First-principles data

HSE06 predicts that ErScS3 [Pnma] (remark: 4f levels left out) has a calculated minimum direct band gap of 2.96 eV.